First-principles data

crystal	system	theory	remark	core-level Ir 4f7/2 binding energy (from the Fermi level, calibrated to one measured line) [eV]	core-level Ir 4f7/2 binding-energy shift (relative to the substrate's own line) [eV]
Ir(111)-(2×2) with 0.25 ML of O in fcc sites	surface Ir atom (bonded to H and 9 Ir, and to Si of the adsorbate; 1.1 Å below the adsorbate-free surface's top heavy atom) beside reacted SiH2 (split into SiH (on Ir and O) and H (on Ir)), at a coverage of 0.98/nm²	RPBE ΔSCF on r2SCAN+rVV10 geometries	its lab check passed, but had no case like this; other products may be lower	60.61	-0.19